{"compound": "orthorhombic SrSn3Se4", "space_group": "No. 65", "method": "r2SCAN+rVV10", "mean Bader basin volume (Sr) [Å³]": 19.0, "mean Bader basin volume (Sn) [Å³]": 24.2, "mean Bader basin volume (Se) [Å³]": 33.1}
{"compound": "monoclinic MnPo2O6", "space_group": "No. 14", "method": "r2SCAN+U", "mean Bader basin volume (Mn) [Å³]": 6.4, "mean Bader basin volume (Po) [Å³]": 17.6, "mean Bader basin volume (O) [Å³]": 14.0}
{"compound": "tetragonal YPd14In", "space_group": "No. 123", "method": "r2SCAN", "mean Bader basin volume (Y) [Å³]": 12.6, "mean Bader basin volume (Pd) [Å³]": 16.0, "mean Bader basin volume (In) [Å³]": 14.5}
{"compound": "orthorhombic Mg2Pd5Si", "space_group": "No. 55", "method": "r2SCAN", "mean Bader basin volume (Mg) [Å³]": 5.2, "mean Bader basin volume (Pd) [Å³]": 18.9, "mean Bader basin volume (Si) [Å³]": 12.0}
{"compound": "Nb2RhAu2", "space_group": "Immm", "method": "r2SCAN", "mean Bader basin volume (Nb) [Å³]": 13.9, "mean Bader basin volume (Rh) [Å³]": 17.6, "mean Bader basin volume (Au) [Å³]": 18.8}
{"compound": "MnNi12Si3", "space_group": "P4/mmm", "method": "r2SCAN", "mean Bader basin volume (Mn) [Å³]": 9.9, "mean Bader basin volume (Ni) [Å³]": 10.6, "mean Bader basin volume (Si) [Å³]": 10.8}
{"compound": "tetragonal LiCaWF8", "space_group": "No. 82", "method": "r2SCAN+U", "mean Bader basin volume (Li) [Å³]": 3.1, "mean Bader basin volume (Ca) [Å³]": 11.4, "mean Bader basin volume (W) [Å³]": 8.9, "mean Bader basin volume (F) [Å³]": 13.7}
{"compound": "monoclinic Rb3Ac2UTe6", "space_group": "No. 12", "method": "r2SCAN+rVV10", "mean Bader basin volume (Rb) [Å³]": 30.4, "mean Bader basin volume (Ac) [Å³]": 27.8, "mean Bader basin volume (U) [Å³]": 25.3, "mean Bader basin volume (Te) [Å³]": 54.8}
{"compound": "monoclinic AgZn3Ga12", "space_group": "No. 12", "method": "r2SCAN", "mean Bader basin volume (Ag) [Å³]": 19.4, "mean Bader basin volume (Zn) [Å³]": 15.9, "mean Bader basin volume (Ga) [Å³]": 17.8}
{"compound": "Gd2Hf2O7", "space_group": "C2/m", "method": "r2SCAN", "mean Bader basin volume (Gd) [Å³]": 15.7, "mean Bader basin volume (Hf) [Å³]": 11.8, "mean Bader basin volume (O) [Å³]": 18.3}
{"compound": "trigonal LiMnTiF6", "space_group": "No. 150", "method": "r2SCAN+U", "mean Bader basin volume (Li) [Å³]": 2.9, "mean Bader basin volume (Mn) [Å³]": 10.1, "mean Bader basin volume (Ti) [Å³]": 8.1, "mean Bader basin volume (F) [Å³]": 13.8}
{"compound": "orthorhombic Ta2V3B6", "space_group": "No. 65", "method": "r2SCAN", "mean Bader basin volume (Ta) [Å³]": 12.6, "mean Bader basin volume (V) [Å³]": 8.9, "mean Bader basin volume (B) [Å³]": 8.8}